First-principles data

V_Ga close to the coherent Al0.25Ga0.75N/GaN(0001) heterointerface, Al0.25Ga0.75N strained to GaN, 1.0 Å into the GaN from interface 1, the Ga face, (0001), of GaN against Al0.25Ga0.75N, at a site bonded to 4 N by r²SCAN (remark: one site in one model; the defect moves or rebonds away from this site; the same calculation in HSE06 missed its lab check) => thermodynamic charge transition level ε(+3/0) referenced to the GaN valence band maximum 0.08 eV
CH2CCH* → CH2CC* + H* step on a η2-CuAl(001) slab with Al/Cu termination, Miller indices referred to axes b < c < a by optB88-vdW//rev-vdW-DF2 (remark: not checked against measurements) => reaction energy relative to isolated adsorbed species, without coadsorbate interactions 0.53 eV
alpha-quartz silica, pair made of a Sn dopant on a Si site and interstitial Li, charge 0, spin 1/2, about C1 symmetry, nucleus: O with 1 Si at 1.60 Å, 1 Li at 1.83 Å and 1 Sn at 2.11 Å, 2.11 Å from the atom with the most spin by HSE => ¹⁷O principal hyperfine coupling constant (smallest in magnitude) -103 MHz, oxygen-17 hyperfine interaction tensor eigenvalue with the middle absolute value -104 MHz, largest-magnitude principal value of the ¹⁷O hyperfine tensor -183 MHz, core-polarisation term of the isotropic ¹⁷O HFCC 20.2 MHz
single-layer HfOBr2 with the NbOI2-type structure, in a form with no polar shift, on the polar form's lattice by GGA-PBEsol (remark: not checked against measurements; it has no polar well) => energy relative to the polar phase 0.0 meV per 8-atom cell
Ir(100) with adsorbed CCHCHCHCC by rev-vdW-DF2 => d(C_ads–Ir_surf), shortest 2.02 Å, longest C–C bond in the adsorbed species 1.51 Å, adsorbate C–H bond length 1.10 Å
bare Ag(111), ordered monolayer of the carboxylic acid C12H22O2 (R-COOH → RCOO* + ½ H2, R = undec-10-enyl), 5.56 molecules per nm², 2 per cell by rev-vdW-DF2 (remark: not checked against measurements) => average reaction energy per adsorbate (uncoated surface and gas as reference, negative = favourable) -1.11 eV, areal reaction energy ΔE/A (uncoated surface and gas as reference, ΔE < 0 favorable) -6.1 eV/nm², substrate workfunction (WF) before SAM deposition 4.77 eV
gaseous Cr(CO)4(CNMe)⁻, doublet, anion of: tetracarbonyl(methyl isocyanide)chromium by ωB97X-D3(BJ) => highest spin population of a single coordinated CO from Hirshfeld analysis 0.18, Hirshfeld spin population on the methyl isocyanide ligand 0.26
rhombohedral perovskite lanthanum aluminate, pair made of a Mg dopant on an Al site and a Sr dopant on a La site, in its lowest form at each charge by HSE (remark: rough, as the host's stress is far from linear; the pair may not be bound; not checked against measurements) => relaxation volume for q = -2, EF at the VBM 8.3 Å^3, charge-state -2 relaxation volume, Fermi level pinned to the conduction band edge 11.2 Å^3, strain derivative of the defect formation energy, dE_f/dε, for biaxial tension in the (001) plane, q = -2, EF at the VBM -147 meV/%, strain sensitivity of the defect formation energy under [100] uniaxial tensile stress, signed minimum over orientations (q = -2, Fermi level at VBM) -46 meV/%, upper limit over orientations of the formation energy vs. tensile strain slope, uniaxial stress along [100], charge -2, Fermi energy at the valence band edge -25 meV/%
antipolar orthorhombic (Pbca) ZrO2 doped with 6.25 cat.% Ce, clamped to the polar phase's (111) plane at +1% biaxial strain, in its own lowest orientation, one quasi-random Zr30Ce2O64 cell by HSE06 on r2SCAN+rVV10 geometries (remark: not checked against measurements) => ΔE vs. polar Pca21 film 0.7 meV per formula unit
Hf on the Si site near the interface of HfO2 on Si(001), 2.7 Å into the Si from interface 2, the lower (001) face of Si against HfO2, at a site bonded to 4 Si, Fermi level at the VBM of Si, against hcp Hf and Si by HISS (remark: one site in one model; a hybrid's energy for a metal is a doubtful reference; not checked against measurements) => defect formation energy in charge state -1 3.70 eV
amorphous 4:1:1 indium-gallium-zinc oxide, O atom (bonded to 3 In and 1 Zn; 3.18 Å from the defect) at interstitial H (charge -1; as a hydroxyl; nearest metals In at 2.6 Å, In at 2.7 Å, In at 2.7 Å, In at 3.0 Å and In at 3.1 Å) by LAK on r2SCAN geometries (remark: such values missed their lab check; a learned potential made the glass; it may ionize in a larger cell; metals trap two of the electrons, and in HSE06 such forms are almost never as stable as charge +1) => C_Q (e²qQ/h) of ¹⁷O 2.25 MHz
loss of one F atom from adsorbed CFO to the Rh(100) surface, leaving CO* and F* by optB88-vdW//rev-vdW-DF2 (remark: the same calculation in rev-vdW-DF2 missed its lab check; the saddle is mainly another motion than the bond's breaking) => activation energy from the adsorbed reactant 0.45 eV
cubic diamond (carbon), pair made of a substitutional Al atom and a substitutional Al atom, charge +1, spin 1/2, about Cs symmetry, nucleus: C with 4 C at 1.53 to 1.54 Å, 2.4 Å from the atom with the most spin, mean of 2 alike by DD-PBE0 on HSE06 geometries => carbon-13 contact hyperfine coupling 14.6 MHz, dipolar part of the ¹³C hyperfine interaction, (A∥ − A_iso)/2 4.96 MHz, atomic spin population (Voronoi partitioning) 0.034 electrons
Ge at the coincidence interface of Cu(111) with two sheets of graphene, most stable site, one solute atom per 0.66 nm², matched at 12:13 surface cells, rotated by 16.1°, graphene strained by -1.5% and -1.5% by r2SCAN+rVV10 (remark: an idealized interface, with no sites tried inside the graphene) => distance between the germanium solute and its closest copper neighbor 2.52 Å, distance between the germanium solute and its closest carbon neighbor 3.25 Å, Ge solute charge from Bader analysis -0.08 e, Hirshfeld magnetic moment of the Ge solute 0.00 μB, V_Voronoi of the Ge solute 14.8 Å^3
amorphous 1:3:6 indium-gallium-zinc oxide, O atom (bonded to 1 Ga and 3 Zn at 1.87 to 2.11 Å), defect-free, quenched sample 7 by LAK on r2SCAN geometries (remark: such values missed their lab check; a learned potential made the glass) => C_Q (e²qQ/h) of ¹⁷O 2.59 MHz
AlH3(N(CH3)3) adsorbed on Al-terminated RuAl(100) precovered with 1.9 dmbd per nm², 1.61 nm² cell, dmbd: 2,3-dimethylbutadiene by optB88-vdW//rev-vdW-DF2 (remark: the same calculation in rev-vdW-DF2 missed its lab check on clean surfaces) => E_ads (negative if bound) -2.12 eV
cubic BN (F-43m) with Si at 3.12% of the N positions and a dopant density of 2.7 × 10²¹ /cm³, periodic array of neutral dopants, at the undoped r2SCAN lattice, a competing form, site symmetry -43m by r²SCAN (remark: not checked against measurements) => energy above the most stable configuration (3m site symmetry) 0.15 eV, mean bond distance between the silicon atom and its first neighbours 1.806 Å, displacement Δr of Si relative to the host lattice site 0.00 Å, net magnetic moment per dopant 1 μB
Ni3Si (trinickel silicide) (Pm-3m, #221), Ag diffusion via vacancies, on Ni's site, paired with a vacancy of Ni, rich limits set by the pure elements or spontaneous vacancies, ignoring other compounds by optB86b-vdW on r2SCAN geometries (remark: the same calculation in r2SCAN missed its lab check; an upper bound; diffusion in real samples may be far faster) => Q with thermal equilibrium vacancies (Ni-rich limit) 2.37 eV, Q with thermal equilibrium vacancies (Si-rich limit) 1.77 eV
N-on-O substitutional defect near the amorphous HfO2/amorphous InGaZn4O7 heterointerface, 2.8 Å into the amorphous HfO2 from interface 2, at a site bonded to 3 Hf + 1 Zn by HSE (remark: one site in one model; a metastable level; not converged with the cell's size; this method missed its lab check; includes rebonding) => vertical trap level ET − EV(a-InGaZn4O7) for charge 0 → -1 3.25 eV, energy gained by relaxing the defect in charge state -1 from the geometry of charge state 0 1.50 eV, vertical trap level ET − EV(a-InGaZn4O7) for charge -1 → 0 0.46 eV, energy gained by relaxing the defect in charge state 0 from the geometry of charge state -1 1.30 eV, mass-weighted displacement ΔQ between charge states 0 and -1 7.2 amu^½ Å
α-quartz GeO2 (P3121), Ni migration by the interstitial mechanism, path: the lowest for long-range travel along one line, charge +2 by HSE (remark: a rival form or path lies close; the supercell may bias an open shell's anisotropy; not checked against measurements) => dE_m/dε for in-plane biaxial strain, (001) plane (ε > 0 in tension) -30 meV/%, lowest (signed) strain coefficient of the migration energy among orientations, under uniaxial tension along [100] -23 meV/%, max. dE_m/dε over orientations (uniaxial stress ∥ [100], tensile ε > 0) 13 meV/%
H-decorated O vacancy near the Al2O3 interface on the As-terminated GaAs(001) surface, 1.8 Å into the amorphous Al2O3 from interface 1, the upper As-terminated (001) face of GaAs against Al2O3 by TASK (remark: one site in one model; one charge is only metastable; its depth differs with its charge; the same calculation in HSE06 missed its lab check) => thermodynamic charge transition level ε(0/-1) referenced to the GaAs valence band maximum -1.05 eV
AlN (P63mc) with Sn on 2.78% of the Al sites (1.3×10²¹ cm⁻³), periodic array of neutral dopants, at the undoped r2SCAN lattice, no spin-orbit coupling by r²SCAN (remark: not checked against measurements) => net magnetic moment per dopant 1 μB, local magnetic moment of Sn 0.18 μB, spin magnetic moment on the atoms coordinating Sn 0.47 μB
bixbyite-type In2O3(111) with 10.1 HCl per nm² adsorbed on the clean surface, removal of one surface atom as H2O(g), 1.78 nm² cell by RPBE//r2SCAN+rVV10 (remark: not checked against measurements; a rebuilt layer, which a real surface needn't reach; an upper bound) => removal energy at the easiest site found, with any ligands taken from the surface 0.74 eV
a Si dangling bond (backed by two O and one Ge) near the interface of SiO2 on Ge(001), 1.1 Å into the amorphous SiO2 from interface 2, total charge 0, reaction: Si• + HCl → Si-Cl + H by RPBE (remark: one path at one site in one model; not checked against measurements) => EIS relative to neutral DB + HCl(g) 1.22 eV, relative energy of the transition state (zero: separated neutral dangling bond and HCl gas molecule) 1.54 eV, reaction energy for infinitely separated reactants and products 0.92 eV